Simulation summary

Formula; Symmetry; System; Theory; Mean distance to the nearest neighbour [Å]; Distance between the film's outermost nuclei [Å]; Shortest distance between two atoms [Å]
tetragonal Co₂HfSi₂; #139; (100) surface, 5.6 Å thick; PBE; 2.338; 4.049; 2.187